Simulation summary

When a tellurium dopant on an iodine site (Te_I) in SrCaNI (P6_3mc, no. 186) (1 in 8) is calculated with optB86b-vdW (remark: doubtful: the moment doesn't fit the electron count, so bands are partly filled on this k-mesh), the net spin magnetic moment per cell is 0.555 Bohr magnetons and the maximum spin magnetic moment on a single atom is 0.122 Bohr magnetons.
When an indium dopant on a nickel site (In_Ni) in FePt2Ni (P4/mmm, no. 123) (1 in 8) is calculated with HSE06 (remark: doubtful), the net spin magnetic moment per cell is 42.62 Bohr magnetons.